compound	space group	case	method	remark	result
bare Ir(111)	-	surface Ir atom (bonded to 9 Ir, and to Cl of the adsorbate; level with the adsorbate-free surface's top heavy atom; one of 6 alike) beside reacted SOCl2 (split into OS (on Ir) and 2 × Cl (on Ir)), coverage 0.98 per nm²	r²SCAN ΔSCF on r²SCAN+rVV10 geometries	other products may be lower	Ir 4f7/2 core-electron binding energy (CEBE) from EF on a scale anchored to one measured line 60.43 eV; Ir 4f7/2 chemical shift referenced to the substrate's own Ir 4f7/2 line -0.38 eV; initial-state part of BE(Ir 4f7/2) − BE(substrate Ir 4f7/2) -0.38 eV; relaxation contribution to the Ir 4f7/2 chemical shift with respect to the substrate peak 0.00 eV
brookite cell of 8 TiO2 units with germanium on 5 of its titanium sites	-	one special quasirandom structure, stress-free	GGA-PBEsol	the same calculation in r2SCAN+rVV10 missed its lab check; these methods wrongly put other TiO2 phases below rutile; the brookite cell's phonons weren't tested	total-energy difference (this phase minus rutile) 56.0 meV per formula unit
rhombohedral BaTiO3	R3m	boron at the barium position	HSE	not converged with the cell's size; the host's gap is unsure; this method missed its lab check	ε(0/+) − Ev 3.46 eV; Ec − ε(0/+) 0.83 eV
the first transition state in the aqueous cleavage of the Si-N bond of Si(OH)3-NHBH2 (a cluster model of SiBN) by water	-	3 further explicit waters, in pure water, associative path; at this point: Si-O forms and 2 H transfers	B3LYP-D4/C-PCM	-	length of the Si–N bond to the leaving group 1.785 angstrom; absolute value of the imaginary frequency 688 cm-1; length of the forming Si–O bond 1.801 angstrom; bond angle between the attacking and departing groups 89 degrees
an O vacancy with added N near the interface of amorphous SiO2 on amorphous InGaZnO4 (model 2)	-	3.2 Å into the amorphous InGaZnO4 from interface 1	HSE	one site in one model	net magnetic moment (spin only) in charge state 0 1 μ_B; N–Ga bond length, the shortest bond of the N atom, in charge state 0 1.911 angstrom; IAO atomic charge of N for the defect in charge state 0 -0.82 e; maximum Hirshfeld spin moment on a single atom (N), charge state 0 0.76 μ_B
Mo(CH3)Cl(a) → MoCl(a) + CH3(a) on the molybdenum (110) surface	-	-	harmonic transition-state theory on rev-vdW-DF2	this method missed its lab check on barriers	log10 of the rate constant of the forward reaction in s⁻¹ at 200 °C 4.1; log10 of the rate constant of the forward reaction in s⁻¹ at 300 °C 5.6; log10 of the rate constant of the forward reaction in s⁻¹ at 400 °C 6.6; log10 of the reverse reaction rate per site in s⁻¹ at unit coverages and 300 °C 6.3
Al–I scission step Al(C5H7O2)I* → Al(C5H7O2)* + I* (C5H7O2 = acetylacetonate) on Al/Rh-terminated RhAl(110)	-	acac: acetylacetonate	r²SCAN+rVV10//rev-vdW-DF2	this method puts whole depositions too far uphill; a pose with a barely broken bond is lower	ΔE of reaction with adsorbates at infinite separation -0.40 eV
adsorbed CO2 on Co(0001)	-	-	rev-vdW-DF2	-	ΔZPE of adsorption 0.01 eV; adsorbate net charge from Bader charge analysis -0.05 e; work function shift on adsorption at 1 adsorbate per 0.85 nm² -0.08 eV; highest unscaled harmonic adsorbate frequency ω_max 2326 cm-1